Calculated properties

At the a collision-limit estimate on PBE0-D3(BJ) level, the gas-phase reaction Sn(SiMe3)4 → Sn(SiMe3)3 + SiMe3 (remark: not checked against measurements) shows a log₁₀ of the upper-bound high-pressure-limit rate coefficient in s⁻¹ at 200 °C of -9.5, a log₁₀ of the upper-bound high-pressure-limit rate coefficient in s⁻¹ at 300 °C of -4.2 and a log₁₀ of the upper-bound high-pressure-limit rate coefficient in s⁻¹ at 400 °C of -0.4. At the a collision-limit estimate on r²SCAN-D4//PBE0-D3(BJ) level, the gas-phase reaction PMe2Et → PMe2 + Et (remark: not checked against measurements) shows a log₁₀ of the upper-bound high-pressure-limit rate coefficient in s⁻¹ at 200 °C of -9.7, a log₁₀ of the upper-bound high-pressure-limit rate coefficient in s⁻¹ at 300 °C of -4.6 and a log₁₀ of the upper-bound high-pressure-limit rate coefficient in s⁻¹ at 400 °C of -1.0. At the a collision-limit estimate on ωB97M(2)//PBE0-D3(BJ) level, the gas-phase reaction Ir(thd)3 → Ir(thd)2 + thd (thd: 2,2,6,6-tetramethyl-3,5-heptanedionato) (remark: not checked against measurements) shows a log₁₀ of the upper-bound high-pressure-limit rate coefficient in s⁻¹ at 200 °C of -16.3, a log₁₀ of the upper-bound high-pressure-limit rate coefficient in s⁻¹ at 300 °C of -9.4 and a log₁₀ of the upper-bound high-pressure-limit rate coefficient in s⁻¹ at 400 °C of -4.6. According to a collision-limit estimate on ωB97M-V//PBE0-D3(BJ), the gas-phase reaction Se(SiMe3)2 → Se(SiMe3) + SiMe3 (remark: not checked against measurements) has a log₁₀ of the upper-bound high-pressure-limit rate coefficient in s⁻¹ at 200 °C of -18.7, a log₁₀ of the upper-bound high-pressure-limit rate coefficient in s⁻¹ at 300 °C of -12.0 and a log₁₀ of the upper-bound high-pressure-limit rate coefficient in s⁻¹ at 400 °C of -7.3. At the a collision-limit estimate on PBE0-D3(BJ) level, the gas-phase reaction [AlCl2(SH)]2 → 2 AlCl2(SH) (remark: not checked against measurements) shows a log₁₀ of the upper-bound high-pressure-limit rate coefficient in s⁻¹ at 200 °C of 0.3, a log₁₀ of the upper-bound high-pressure-limit rate coefficient in s⁻¹ at 300 °C of 3.8 and a log₁₀ of the upper-bound high-pressure-limit rate coefficient in s⁻¹ at 400 °C of 6.3. According to a collision-limit estimate on PBE0-D3(BJ), the gas-phase reaction GeMe3(OtBu) → GeMe3 + OtBu (remark: not checked against measurements) has a log₁₀ of the upper-bound high-pressure-limit rate coefficient in s⁻¹ at 200 °C of -21.4, a log₁₀ of the upper-bound high-pressure-limit rate coefficient in s⁻¹ at 300 °C of -14.2 and a log₁₀ of the upper-bound high-pressure-limit rate coefficient in s⁻¹ at 400 °C of -9.2. According to a collision-limit estimate on CCSD(T)//PBE0-D3(BJ), the gas-phase reaction Sb(NMe2)3 → Sb(NMe2)2 + NMe2 (remark: not checked against measurements) has a log₁₀ of the upper-bound high-pressure-limit rate coefficient in s⁻¹ at 200 °C of -5.7, a log₁₀ of the upper-bound high-pressure-limit rate coefficient in s⁻¹ at 300 °C of -1.2 and a log₁₀ of the upper-bound high-pressure-limit rate coefficient in s⁻¹ at 400 °C of 2.0. According to a collision-limit estimate on PBE0-D3(BJ), the gas-phase reaction Sn(iPrCp)2 → Sn(iPrCp) + iPrCp (remark: not checked against measurements) has a log₁₀ of the upper-bound high-pressure-limit rate coefficient in s⁻¹ at 200 °C of -7.3, a log₁₀ of the upper-bound high-pressure-limit rate coefficient in s⁻¹ at 300 °C of -2.3 and a log₁₀ of the upper-bound high-pressure-limit rate coefficient in s⁻¹ at 400 °C of 1.2. According to a collision-limit estimate on ωB97M-V//PBE0-D3(BJ), the gas-phase reaction CHCl3 → CHCl2 + Cl (remark: not checked against measurements) has a log₁₀ of the upper-bound high-pressure-limit rate coefficient in s⁻¹ at 200 °C of -16.8, a log₁₀ of the upper-bound high-pressure-limit rate coefficient in s⁻¹ at 300 °C of -10.8 and a log₁₀ of the upper-bound high-pressure-limit rate coefficient in s⁻¹ at 400 °C of -6.6. At the a collision-limit estimate on CCSD(T)//PBE0-D3(BJ) level, the gas-phase reaction SnCl3(NHtBu) → SnCl3 + NHtBu (remark: not checked against measurements) shows a log₁₀ of the upper-bound high-pressure-limit rate coefficient in s⁻¹ at 200 °C of -12.1, a log₁₀ of the upper-bound high-pressure-limit rate coefficient in s⁻¹ at 300 °C of -6.5 and a log₁₀ of the upper-bound high-pressure-limit rate coefficient in s⁻¹ at 400 °C of -2.5. According to a collision-limit estimate on r²SCAN-D4//PBE0-D3(BJ), the gas-phase reaction HfCl(NH2)3 → HfCl(NH2)2 + NH2 (remark: not checked against measurements) has a log₁₀ of the upper-bound high-pressure-limit rate coefficient in s⁻¹ at 200 °C of -28.4, a log₁₀ of the upper-bound high-pressure-limit rate coefficient in s⁻¹ at 300 °C of -20.3 and a log₁₀ of the upper-bound high-pressure-limit rate coefficient in s⁻¹ at 400 °C of -14.6. According to a collision-limit estimate on ωB97M-V//PBE0-D3(BJ), the gas-phase reaction SeH(iPr) → SeH + iPr (remark: not checked against measurements) has a log₁₀ of the upper-bound high-pressure-limit rate coefficient in s⁻¹ at 200 °C of -9.4, a log₁₀ of the upper-bound high-pressure-limit rate coefficient in s⁻¹ at 300 °C of -4.7 and a log₁₀ of the upper-bound high-pressure-limit rate coefficient in s⁻¹ at 400 °C of -1.4. According to a collision-limit estimate on r²SCAN-D4//PBE0-D3(BJ), the gas-phase reaction CBr2 → CBr + Br (remark: not checked against measurements; the program warned about an electronic state) has a log₁₀ of the upper-bound high-pressure-limit rate coefficient in s⁻¹ at 200 °C of -13.6, a log₁₀ of the upper-bound high-pressure-limit rate coefficient in s⁻¹ at 300 °C of -8.4 and a log₁₀ of the upper-bound high-pressure-limit rate coefficient in s⁻¹ at 400 °C of -4.8. According to a collision-limit estimate on PBE0-D3(BJ), the gas-phase reaction ZrCpH3 → ZrCpH2 + H (remark: not checked against measurements) has a log₁₀ of the upper-bound high-pressure-limit rate coefficient in s⁻¹ at 200 °C of -16.0, a log₁₀ of the upper-bound high-pressure-limit rate coefficient in s⁻¹ at 300 °C of -10.4 and a log₁₀ of the upper-bound high-pressure-limit rate coefficient in s⁻¹ at 400 °C of -6.4. At the a collision-limit estimate on CCSD(T)//PBE0-D3(BJ) level, the gas-phase reaction GeCl3(dmae) → GeCl3 + dmae (dmae: 2-dimethylaminoethoxo) (remark: not checked against measurements) shows a log₁₀ of the upper-bound high-pressure-limit rate coefficient in s⁻¹ at 200 °C of -21.9, a log₁₀ of the upper-bound high-pressure-limit rate coefficient in s⁻¹ at 300 °C of -14.4 and a log₁₀ of the upper-bound high-pressure-limit rate coefficient in s⁻¹ at 400 °C of -9.2. According to a collision-limit estimate on ωB97M-V//PBE0-D3(BJ), the gas-phase reaction GaMe2Br → GaMe2 + Br (remark: not checked against measurements) has a log₁₀ of the upper-bound high-pressure-limit rate coefficient in s⁻¹ at 200 °C of -26.5, a log₁₀ of the upper-bound high-pressure-limit rate coefficient in s⁻¹ at 300 °C of -19.0 and a log₁₀ of the upper-bound high-pressure-limit rate coefficient in s⁻¹ at 400 °C of -13.7. At the a collision-limit estimate on ωB97M(2)//PBE0-D3(BJ) level, the gas-phase reaction SiH3(hfac) → SiH3 + hfac (hfac: hexafluoroacetylacetonato) (remark: not checked against measurements) shows a log₁₀ of the upper-bound high-pressure-limit rate coefficient in s⁻¹ at 200 °C of -25.7, a log₁₀ of the upper-bound high-pressure-limit rate coefficient in s⁻¹ at 300 °C of -17.8 and a log₁₀ of the upper-bound high-pressure-limit rate coefficient in s⁻¹ at 400 °C of -12.3. At the a collision-limit estimate on CCSD(T)//PBE0-D3(BJ) level, the gas-phase reaction [HfF4]2 → 2 HfF4 (remark: not checked against measurements) shows a log₁₀ of the upper-bound high-pressure-limit rate coefficient in s⁻¹ at 200 °C of 5.7, a log₁₀ of the upper-bound high-pressure-limit rate coefficient in s⁻¹ at 300 °C of 7.8 and a log₁₀ of the upper-bound high-pressure-limit rate coefficient in s⁻¹ at 400 °C of 9.3. According to a collision-limit estimate on PBE0-D3(BJ), the gas-phase reaction SiEt(OMe)3 → Si(OMe)3 + Et (remark: not checked against measurements) has a log₁₀ of the upper-bound high-pressure-limit rate coefficient in s⁻¹ at 200 °C of -21.0, a log₁₀ of the upper-bound high-pressure-limit rate coefficient in s⁻¹ at 300 °C of -13.8 and a log₁₀ of the upper-bound high-pressure-limit rate coefficient in s⁻¹ at 400 °C of -8.8. At the a collision-limit estimate on PBE0-D3(BJ) level, the gas-phase reaction ClF3 → ClF2 + F (remark: not checked against measurements) shows a log₁₀ of the upper-bound high-pressure-limit rate coefficient in s⁻¹ at 200 °C of -3.1, a log₁₀ of the upper-bound high-pressure-limit rate coefficient in s⁻¹ at 300 °C of 0.5 and a log₁₀ of the upper-bound high-pressure-limit rate coefficient in s⁻¹ at 400 °C of 3.0. At the a collision-limit estimate on ωB97M(2)//PBE0-D3(BJ) level, the gas-phase reaction MoI4 → MoI3 + I (remark: not checked against measurements) shows a log₁₀ of the upper-bound high-pressure-limit rate coefficient in s⁻¹ at 200 °C of -8.3, a log₁₀ of the upper-bound high-pressure-limit rate coefficient in s⁻¹ at 300 °C of -3.8 and a log₁₀ of the upper-bound high-pressure-limit rate coefficient in s⁻¹ at 400 °C of -0.7. According to a collision-limit estimate on PBE0-D3(BJ), the gas-phase reaction SiMe3(NHiPr) → SiMe3 + NHiPr (remark: not checked against measurements) has a log₁₀ of the upper-bound high-pressure-limit rate coefficient in s⁻¹ at 200 °C of -25.3, a log₁₀ of the upper-bound high-pressure-limit rate coefficient in s⁻¹ at 300 °C of -17.4 and a log₁₀ of the upper-bound high-pressure-limit rate coefficient in s⁻¹ at 400 °C of -11.9. At the a collision-limit estimate on PBE0-D3(BJ) level, the gas-phase reaction Ru(hfac)2 → Ru(hfac) + hfac (hfac: hexafluoroacetylacetonato) (remark: not checked against measurements; a ground state's spin is unsure) shows a log₁₀ of the upper-bound high-pressure-limit rate coefficient in s⁻¹ at 200 °C of -28.0, a log₁₀ of the upper-bound high-pressure-limit rate coefficient in s⁻¹ at 300 °C of -19.2 and a log₁₀ of the upper-bound high-pressure-limit rate coefficient in s⁻¹ at 400 °C of -13.1. According to a collision-limit estimate on ωB97M(2)//PBE0-D3(BJ), the gas-phase reaction TeCl(OH) → TeCl + OH (remark: not checked against measurements; spin-orbit coupling is treated only roughly) has a log₁₀ of the upper-bound high-pressure-limit rate coefficient in s⁻¹ at 200 °C of -13.2, a log₁₀ of the upper-bound high-pressure-limit rate coefficient in s⁻¹ at 300 °C of -8.0 and a log₁₀ of the upper-bound high-pressure-limit rate coefficient in s⁻¹ at 400 °C of -4.4. At the a collision-limit estimate on r²SCAN-D4//PBE0-D3(BJ) level, the gas-phase reaction NbF4(NHMe) → NbF4 + NHMe (remark: not checked against measurements) shows a log₁₀ of the upper-bound high-pressure-limit rate coefficient in s⁻¹ at 200 °C of -16.3, a log₁₀ of the upper-bound high-pressure-limit rate coefficient in s⁻¹ at 300 °C of -10.1 and a log₁₀ of the upper-bound high-pressure-limit rate coefficient in s⁻¹ at 400 °C of -5.8. At the a collision-limit estimate on ωB97M-V//PBE0-D3(BJ) level, the gas-phase reaction InCl(NMe2)2 → InCl(NMe2) + NMe2 (remark: not checked against measurements; a structure keeps a stray imaginary mode) shows a log₁₀ of the upper-bound high-pressure-limit rate coefficient in s⁻¹ at 200 °C of -3.4, a log₁₀ of the upper-bound high-pressure-limit rate coefficient in s⁻¹ at 300 °C of 0.9 and a log₁₀ of the upper-bound high-pressure-limit rate coefficient in s⁻¹ at 400 °C of 3.9. According to a collision-limit estimate on CCSD(T)//PBE0-D3(BJ), the gas-phase reaction ScCl2(NHtBu) → ScCl2 + NHtBu (remark: not checked against measurements) has a log₁₀ of the upper-bound high-pressure-limit rate coefficient in s⁻¹ at 200 °C of -26.4, a log₁₀ of the upper-bound high-pressure-limit rate coefficient in s⁻¹ at 300 °C of -18.4 and a log₁₀ of the upper-bound high-pressure-limit rate coefficient in s⁻¹ at 400 °C of -12.7. According to a collision-limit estimate on ωB97M(2)//PBE0-D3(BJ), the gas-phase reaction TiH3 → TiH2 + H (remark: not checked against measurements) has a log₁₀ of the upper-bound high-pressure-limit rate coefficient in s⁻¹ at 200 °C of -11.3, a log₁₀ of the upper-bound high-pressure-limit rate coefficient in s⁻¹ at 300 °C of -6.4 and a log₁₀ of the upper-bound high-pressure-limit rate coefficient in s⁻¹ at 400 °C of -3.1. At the a collision-limit estimate on r²SCAN-D4//PBE0-D3(BJ) level, the gas-phase reaction Si(OMe)3(SH) → Si(OMe)3 + SH (remark: not checked against measurements) shows a log₁₀ of the upper-bound high-pressure-limit rate coefficient in s⁻¹ at 200 °C of -24.9, a log₁₀ of the upper-bound high-pressure-limit rate coefficient in s⁻¹ at 300 °C of -17.5 and a log₁₀ of the upper-bound high-pressure-limit rate coefficient in s⁻¹ at 400 °C of -12.3. At the a collision-limit estimate on CCSD(T)//PBE0-D3(BJ) level, the gas-phase reaction Te(OMe)2 → Te(OMe) + OMe (remark: not checked against measurements) shows a log₁₀ of the upper-bound high-pressure-limit rate coefficient in s⁻¹ at 200 °C of -7.6, a log₁₀ of the upper-bound high-pressure-limit rate coefficient in s⁻¹ at 300 °C of -3.0 and a log₁₀ of the upper-bound high-pressure-limit rate coefficient in s⁻¹ at 400 °C of 0.2. At the a collision-limit estimate on ωB97M(2)//PBE0-D3(BJ) level, the gas-phase reaction Rh(hfac)3 → Rh(hfac)2 + hfac (hfac: hexafluoroacetylacetonato) (remark: not checked against measurements) shows a log₁₀ of the upper-bound high-pressure-limit rate coefficient in s⁻¹ at 200 °C of -13.5, a log₁₀ of the upper-bound high-pressure-limit rate coefficient in s⁻¹ at 300 °C of -7.2 and a log₁₀ of the upper-bound high-pressure-limit rate coefficient in s⁻¹ at 400 °C of -2.8. At the a collision-limit estimate on ωB97M-V//PBE0-D3(BJ) level, the gas-phase reaction Ta(NtBu)H3 → Ta(NtBu)H2 + H (remark: not checked against measurements) shows a log₁₀ of the upper-bound high-pressure-limit rate coefficient in s⁻¹ at 200 °C of -19.9, a log₁₀ of the upper-bound high-pressure-limit rate coefficient in s⁻¹ at 300 °C of -13.4 and a log₁₀ of the upper-bound high-pressure-limit rate coefficient in s⁻¹ at 400 °C of -8.8.